{"compound": "B33 NiZr", "method": "r²SCAN", "Zr 4d partial density of states at the Fermi level per eV per Zr atom": 0.56, "Ni 3d partial density of states at the Fermi level per eV per Ni atom": 0.20}
{"compound": "Rh5LaSrAs2", "space_group": "#123", "method": "r²SCAN", "Sr 4d partial density of states at the Fermi level per eV per Sr atom": 0.096, "La 5d partial density of states at the Fermi level per eV per La atom": 0.18, "La 4f partial density of states at the Fermi level per eV per La atom": 0.020, "Rh 4d partial density of states at the Fermi level per eV per Rh atom": 0.58, "As 4s partial density of states at the Fermi level per eV per As atom": 0.025, "As 4p partial density of states at the Fermi level per eV per As atom": 0.17}
{"compound": "Ag3Po2Cl2", "space_group": "C2/m", "method": "r²SCAN+rVV10", "Ag 4d partial density of states at the Fermi level per eV per Ag atom": 0.17, "Po 6p partial density of states at the Fermi level per eV per Po atom": 1.03, "Cl 3p partial density of states at the Fermi level per eV per Cl atom": 0.16}
{"compound": "Ag2BaGeTe4", "space_group": "#23", "method": "r²SCAN+rVV10", "Ag 4d partial density of states at the Fermi level per eV per Ag atom": 0.019, "Ba 5d partial density of states at the Fermi level per eV per Ba atom": 0.027, "Ge 4s partial density of states at the Fermi level per eV per Ge atom": 0.045, "Ge 4p partial density of states at the Fermi level per eV per Ge atom": 0.006, "Te 5s partial density of states at the Fermi level per eV per Te atom": 0.001, "Te 5p partial density of states at the Fermi level per eV per Te atom": 0.055}
{"compound": "Rh6ZrU", "space_group": "#123", "method": "r²SCAN", "U 6d partial density of states at the Fermi level per eV per U atom": 0.19, "U 5f partial density of states at the Fermi level per eV per U atom": 0.57, "Zr 4d partial density of states at the Fermi level per eV per Zr atom": 0.24, "Rh 4d partial density of states at the Fermi level per eV per Rh atom": 0.64}
{"compound": "Pt7Pd4Sb", "space_group": "#12", "method": "r²SCAN", "Pd 4d partial density of states at the Fermi level per eV per Pd atom": 1.01, "Pt 5d partial density of states at the Fermi level per eV per Pt atom": 1.27, "Sb 5s partial density of states at the Fermi level per eV per Sb atom": 0.15, "Sb 5p partial density of states at the Fermi level per eV per Sb atom": 0.19}
{"compound": "Ir2MoTa", "space_group": "#123", "method": "r²SCAN", "Ta 5d partial density of states at the Fermi level per eV per Ta atom": 0.54, "Mo 4d partial density of states at the Fermi level per eV per Mo atom": 1.10, "Ir 5d partial density of states at the Fermi level per eV per Ir atom": 0.44}
{"compound": "ZnCo2CaGe2", "space_group": "#164", "method": "r²SCAN", "Ca 3d partial density of states at the Fermi level per eV per Ca atom": 0.21, "Co 3d partial density of states at the Fermi level per eV per Co atom": 0.61, "Zn 3d partial density of states at the Fermi level per eV per Zn atom": 0.017, "Ge 4s partial density of states at the Fermi level per eV per Ge atom": 0.019, "Ge 4p partial density of states at the Fermi level per eV per Ge atom": 0.26}
{"compound": "InPdCoZr", "space_group": "#216", "method": "r²SCAN", "Zr 4d partial density of states at the Fermi level per eV per Zr atom": 0.56, "Co 3d partial density of states at the Fermi level per eV per Co atom": 0.24, "Pd 4d partial density of states at the Fermi level per eV per Pd atom": 0.19, "In 5s partial density of states at the Fermi level per eV per In atom": 0.014, "In 5p partial density of states at the Fermi level per eV per In atom": 0.24}
{"compound": "AlAuDy", "space_group": "#62", "method": "r²SCAN", "Dy 5d partial density of states at the Fermi level per eV per Dy atom": 0.77, "Au 5d partial density of states at the Fermi level per eV per Au atom": 0.083, "Al 3p partial density of states at the Fermi level per eV per Al atom": 0.42}
{"compound": "BiGa2Pd8", "space_group": "#12", "method": "r²SCAN", "Pd 4d partial density of states at the Fermi level per eV per Pd atom": 0.31, "Ga 4s partial density of states at the Fermi level per eV per Ga atom": 0.080, "Ga 4p partial density of states at the Fermi level per eV per Ga atom": 0.37, "Bi 6s partial density of states at the Fermi level per eV per Bi atom": 0.093, "Bi 6p partial density of states at the Fermi level per eV per Bi atom": 0.45}
{"compound": "Sn7Ni2La3", "space_group": "#65", "method": "r²SCAN", "La 5d partial density of states at the Fermi level per eV per La atom": 0.36, "La 4f partial density of states at the Fermi level per eV per La atom": 0.091, "Ni 3d partial density of states at the Fermi level per eV per Ni atom": 0.32, "Sn 5s partial density of states at the Fermi level per eV per Sn atom": 0.049, "Sn 5p partial density of states at the Fermi level per eV per Sn atom": 0.23}
{"compound": "Sc3ZrRh4", "space_group": "R-3m", "method": "r²SCAN", "Sc 3d partial density of states at the Fermi level per eV per Sc atom": 0.43, "Zr 4d partial density of states at the Fermi level per eV per Zr atom": 0.71, "Rh 4d partial density of states at the Fermi level per eV per Rh atom": 0.59}
{"compound": "CaGa5", "space_group": "I4/mmm", "method": "r²SCAN", "Ca 3d partial density of states at the Fermi level per eV per Ca atom": 0.28, "Ga 4s partial density of states at the Fermi level per eV per Ga atom": 0.049, "Ga 4p partial density of states at the Fermi level per eV per Ga atom": 0.19}
{"compound": "VCrPd", "space_group": "P4/nmm", "method": "r²SCAN", "V 3d partial density of states at the Fermi level per eV per V atom": 0.89, "Cr 3d partial density of states at the Fermi level per eV per Cr atom": 0.21, "Pd 4d partial density of states at the Fermi level per eV per Pd atom": 0.23}
{"compound": "In4Ni2Y3", "space_group": "#174", "method": "r²SCAN", "Y 4d partial density of states at the Fermi level per eV per Y atom": 0.45, "Ni 3d partial density of states at the Fermi level per eV per Ni atom": 0.23, "In 5s partial density of states at the Fermi level per eV per In atom": 0.017, "In 5p partial density of states at the Fermi level per eV per In atom": 0.22}
{"compound": "PtPdFe2", "space_group": "#65", "method": "r²SCAN", "Fe 3d partial density of states at the Fermi level per eV per Fe atom": 0.78, "Pd 4d partial density of states at the Fermi level per eV per Pd atom": 0.16, "Pt 5d partial density of states at the Fermi level per eV per Pt atom": 0.18}
{"compound": "Ti2Sb", "space_group": "#129", "method": "r²SCAN", "Ti 3d partial density of states at the Fermi level per eV per Ti atom": 1.01, "Sb 5s partial density of states at the Fermi level per eV per Sb atom": 0.006, "Sb 5p partial density of states at the Fermi level per eV per Sb atom": 0.093}
{"compound": "Co2Np", "space_group": "#160", "method": "r²SCAN", "Np 6d partial density of states at the Fermi level per eV per Np atom": 0.26, "Np 5f partial density of states at the Fermi level per eV per Np atom": 1.34, "Co 3d partial density of states at the Fermi level per eV per Co atom": 0.94}
{"compound": "Ca3In3Al", "space_group": "C2/m", "method": "r²SCAN", "Ca 3d partial density of states at the Fermi level per eV per Ca atom": 0.41, "In 5s partial density of states at the Fermi level per eV per In atom": 0.036, "In 5p partial density of states at the Fermi level per eV per In atom": 0.63, "Al 3p partial density of states at the Fermi level per eV per Al atom": 0.26}
{"compound": "Sn3AlSr2", "space_group": "#8", "method": "r²SCAN", "Sr 4d partial density of states at the Fermi level per eV per Sr atom": 0.43, "Al 3p partial density of states at the Fermi level per eV per Al atom": 0.31, "Sn 5s partial density of states at the Fermi level per eV per Sn atom": 0.068, "Sn 5p partial density of states at the Fermi level per eV per Sn atom": 0.31}
{"compound": "Y6Si2AsS3", "space_group": "#12", "method": "r²SCAN", "Y 4d partial density of states at the Fermi level per eV per Y atom": 0.26, "Si 3p partial density of states at the Fermi level per eV per Si atom": 0.12, "As 4s partial density of states at the Fermi level per eV per As atom": 0.001, "As 4p partial density of states at the Fermi level per eV per As atom": 0.055, "S 3p partial density of states at the Fermi level per eV per S atom": 0.040}
{"compound": "Mn22GeC6", "space_group": "#2", "method": "r²SCAN", "Mn 3d partial density of states at the Fermi level per eV per Mn atom": 0.66, "Ge 4s partial density of states at the Fermi level per eV per Ge atom": 0.013, "Ge 4p partial density of states at the Fermi level per eV per Ge atom": 0.19, "C 2p partial density of states at the Fermi level per eV per C atom": 0.11}
{"compound": "CoY2P", "space_group": "#11", "method": "r²SCAN", "Y 4d partial density of states at the Fermi level per eV per Y atom": 0.42, "Co 3d partial density of states at the Fermi level per eV per Co atom": 0.26, "P 3p partial density of states at the Fermi level per eV per P atom": 0.064}
{"compound": "Pt3NiCr", "space_group": "#63", "method": "r²SCAN", "Cr 3d partial density of states at the Fermi level per eV per Cr atom": 0.91, "Ni 3d partial density of states at the Fermi level per eV per Ni atom": 1.26, "Pt 5d partial density of states at the Fermi level per eV per Pt atom": 0.55}
{"compound": "Sr2CaLaO4", "space_group": "P2/m", "method": "r²SCAN", "Sr 4d partial density of states at the Fermi level per eV per Sr atom": 0.31, "Ca 3d partial density of states at the Fermi level per eV per Ca atom": 0.18, "La 5d partial density of states at the Fermi level per eV per La atom": 0.69, "La 4f partial density of states at the Fermi level per eV per La atom": 0.082, "O 2p partial density of states at the Fermi level per eV per O atom": 0.028}
{"compound": "Co3VSc2", "space_group": "#194", "method": "r²SCAN", "Sc 3d partial density of states at the Fermi level per eV per Sc atom": 0.48, "V 3d partial density of states at the Fermi level per eV per V atom": 1.03, "Co 3d partial density of states at the Fermi level per eV per Co atom": 0.72}
{"compound": "ZnCo3Fe2", "space_group": "#65", "method": "r²SCAN", "Fe 3d partial density of states at the Fermi level per eV per Fe atom": 0.16, "Co 3d partial density of states at the Fermi level per eV per Co atom": 0.53, "Zn 3d partial density of states at the Fermi level per eV per Zn atom": 0.027}
{"compound": "Ga2CuIr4Ni", "space_group": "#123", "method": "r²SCAN", "Ni 3d partial density of states at the Fermi level per eV per Ni atom": 0.53, "Ir 5d partial density of states at the Fermi level per eV per Ir atom": 0.57, "Cu 3d partial density of states at the Fermi level per eV per Cu atom": 0.42, "Ga 4s partial density of states at the Fermi level per eV per Ga atom": 0.020, "Ga 4p partial density of states at the Fermi level per eV per Ga atom": 0.098}
{"compound": "Mg5Ag4", "space_group": "P63/mcm", "method": "r²SCAN", "Ag 4d partial density of states at the Fermi level per eV per Ag atom": 0.017}
{"compound": "Sn4GaMg3Ba2", "space_group": "#115", "method": "r²SCAN", "Ba 5d partial density of states at the Fermi level per eV per Ba atom": 0.14, "Ga 4s partial density of states at the Fermi level per eV per Ga atom": 0.20, "Ga 4p partial density of states at the Fermi level per eV per Ga atom": 0.16, "Sn 5s partial density of states at the Fermi level per eV per Sn atom": 0.055, "Sn 5p partial density of states at the Fermi level per eV per Sn atom": 0.34}
{"compound": "SnMgY2C", "space_group": "#123", "method": "r²SCAN", "Y 4d partial density of states at the Fermi level per eV per Y atom": 0.15, "Sn 5s partial density of states at the Fermi level per eV per Sn atom": 0.002, "Sn 5p partial density of states at the Fermi level per eV per Sn atom": 0.083, "C 2p partial density of states at the Fermi level per eV per C atom": 0.064}